Calculated properties

Crystal  Symmetry  Case  Functional  Magnetic moment [μB per atom]
V2WTiO8  Pm  on the lattice of Nb2WTiO8  LDA  0.3